- PtPdGeSi (P21/m): DFT (r2SCAN) volume 15.7 Å³/atom
- tetragonal distrontium iridium tetroxide (I4/mmm, No. 139): DFT (PBEsol) density 7.542 g/cm³, mean distance to the nearest neighbour 2.102 Å, lattice constant a 3.893 Å, lattice constant c 12.54 Å, mean distance from the Ir site to its 6 nearest neighbours 1.979 Å [measured: a = 3.89, c = 12.92 Å (K2MgF4 type)]
- TaCoAl (Cmmm): DFT (PBEsol) density of states within about 0.2 eV of the Fermi level 0.783 states/eV per atom
- orthorhombic Pb<sub>2</sub>HfTiO<sub>6</sub> (Pmm2, No. 25), ε_[010] = -1%, uniaxial: SevenNet-l3i5 (machine-learned potential) volume 13.9 Å³/atom